Simulation summary

Zr in siliceous MER zeolite containing 0 Ge / r2SCAN-D4 / BE of H2O: 88.6 kJ/mol / BE of CH3CN: 109 kJ/mol / ρ: 1.77 g cm⁻³ / maximum diameter of a sphere that can diffuse through: 2.8 Å